Computed values

r2SCAN run on BaZnBiSb [I4/mmm] finished: total magnetic moment per atom = 0.00 Bohr magnetons per atom
r2SCAN+D4 run on TaI2Cl3 [Pmmn, no. 59] finished: total magnetic moment per atom = 0.00 Bohr magnetons per atom
r2SCAN run on BaFe2OSe2 [Pmmn, no. 59] finished: total magnetic moment per atom = 0.00 Bohr magnetons per atom
r2SCAN run on TlAuTe [P4/nmm, no. 129] finished: total magnetic moment per atom = 0.00 Bohr magnetons per atom
r2SCAN+rVV10 run on HoOF [R-3m] (remark: 4f moments left out) finished: total magnetic moment per atom = 0.00 Bohr magnetons per atom
r2SCAN+D4 run on (C2H3N)2(Br2) [C2/m, no. 12] finished: total magnetic moment per atom = 0.00 Bohr magnetons per atom
r2SCAN run on Gd3Al2CN3 [R3m, no. 160] finished: total magnetic moment per atom = 0.00 Bohr magnetons per atom
HSE06 run on CaFeO2 [I4_1/amd, no. 141] finished: total magnetic moment per atom = 0.00 Bohr magnetons per atom
r2SCAN+rVV10 run on CaCrSiS4 [I-4] finished: total magnetic moment per atom = 0.00 Bohr magnetons per atom
PBE run on matlockite-type CaClF finished: total magnetic moment per atom = 0.00 Bohr magnetons per atom
r2SCAN+rVV10 run on Ra2NdBiO6 [C2/m, no. 12] (remark: 4f moments left out) finished: total magnetic moment per atom = 0.00 Bohr magnetons per atom
r2SCAN run on MnSe [P6_422, no. 181] finished: total magnetic moment per atom = 0.00 Bohr magnetons per atom
PBEsol run on KMnO2 [C2/m, no. 12] finished: total magnetic moment per atom = 0.00 Bohr magnetons per atom
r2SCAN run on CaMnBi2 [P4/nmm] finished: total magnetic moment per atom = 0.00 Bohr magnetons per atom
PBEsol run on Rb2PdSe2S4 [P4_2/m, no. 84] finished: total magnetic moment per atom = 0.00 Bohr magnetons per atom
r2SCAN run on Zr3TiAs2 [Pmn2_1, no. 31] (remark: the magnetic order is undecided) finished: total magnetic moment per atom = 0.00 Bohr magnetons per atom
r2SCAN+rVV10 run on Na2S3 [Cmc2_1, no. 36] finished: total magnetic moment per atom = 0.00 Bohr magnetons per atom
r2SCAN+rVV10 run on Ta9C3P2S3 [P3m1] finished: total magnetic moment per atom = 0.00 Bohr magnetons per atom
PBE run on KCuMnS2 [Cmmm] finished: total magnetic moment per atom = 0.00 Bohr magnetons per atom
PBE0 run on Sr3V2O8 [R-3m] finished: total magnetic moment per atom = 0.00 Bohr magnetons per atom
r2SCAN run on PaIr2Ga [P63/mmc] finished: total magnetic moment per atom = 0.00 Bohr magnetons per atom
PBEsol run on La2TaSbO8 [C2, no. 5] finished: total magnetic moment per atom = 0.00 Bohr magnetons per atom
r2SCAN run on NaCo2GaSe4 [I-42m] finished: total magnetic moment per atom = 0.00 Bohr magnetons per atom
r2SCAN run on Rb2ZrF6 [Fm-3m] finished: total magnetic moment per atom = 0.00 Bohr magnetons per atom